r²SCAN+rVV10 predicts that Po2Sb2Te (#166) has a shear modulus μ of 21 GPa and a tensile modulus of 53 GPa.

r²SCAN+rVV10 gives AsSe2 (P21) a shear modulus μ of 13 GPa and a tensile modulus of 33 GPa.

r²SCAN predicts that C2CeFe (#9) has a shear modulus μ of 87 GPa and a tensile modulus of 216 GPa.

r²SCAN predicts that Ba3BiO6 (#14) has a shear modulus μ of 27 GPa and a tensile modulus of 73 GPa.

r²SCAN gives CoTi2Zr (#63) a shear modulus μ of 41 GPa and a tensile modulus of 111 GPa.

r²SCAN gives Be2AlO2N (P3m1) a shear modulus μ of 190 GPa and a tensile modulus of 450 GPa.

r²SCAN predicts that Sc2FeCo (I4/mmm) has a shear modulus μ of 44 GPa and a tensile modulus of 111 GPa.

r²SCAN predicts that CaAs2O6 (R3) has a shear modulus μ of 67 GPa and a tensile modulus of 163 GPa.

r²SCAN predicts that chalcopyrite-type copper iron selenide has a shear modulus μ of 21 GPa and a tensile modulus of 58 GPa.

r²SCAN predicts that cubic CuLaO3 has a shear modulus μ of 110 GPa and a tensile modulus of 277 GPa.

r²SCAN gives CoGaMn2Sc2 (#12) a shear modulus μ of 64 GPa and a tensile modulus of 156 GPa.

r²SCAN gives Ag4CdFe2O8Sn (#12) a shear modulus μ of 31 GPa and a tensile modulus of 86 GPa.

r²SCAN+U gives CuFeIn2O5 (#187) a shear modulus μ of 47 GPa and a tensile modulus of 129 GPa.

r²SCAN gives CuIn3O6 (Ia-3) a shear modulus μ of 67 GPa and a tensile modulus of 177 GPa.

r²SCAN+U predicts that Mg4CoFe10O20 (C2/c) has a shear modulus μ of 81 GPa and a tensile modulus of 212 GPa.

r²SCAN+U predicts that CrO3V (#1) has a shear modulus μ of 94 GPa and a tensile modulus of 249 GPa.

GGA-PBEsol predicts that CoGePd (#63) has a shear modulus μ of 48 GPa and a tensile modulus of 133 GPa.

GGA-PBEsol predicts that Au2Bi2CaCeEuO12Y (#1) has a shear modulus μ of 37 GPa and a tensile modulus of 99 GPa.

r²SCAN+rVV10 gives yttrium sesquibromide (#12) a shear modulus μ of 17 GPa and a tensile modulus of 42 GPa.

r²SCAN gives Al4BC (#156) a shear modulus μ of 60 GPa and a tensile modulus of 152 GPa.

r²SCAN gives BaNbO6RuSr (#194) a shear modulus μ of 78 GPa and a tensile modulus of 202 GPa.

r²SCAN gives strontium fluoride (#186) a shear modulus μ of 21 GPa and a tensile modulus of 54 GPa. Measurements on SrF2 (Fm-3m) find a Young's modulus of 88 GPa (298 K). Measurements on SrF2 (fluorite, Fm-3m) find a shear modulus of 34.6 GPa (300 K, Hill average of single-crystal constants, ultrasonic pulse).

r²SCAN predicts that BCo2Si (#4) has a shear modulus μ of 129 GPa and a tensile modulus of 330 GPa.

r²SCAN gives SrSiAs2 (I-42d) a shear modulus μ of 21 GPa and a tensile modulus of 55 GPa.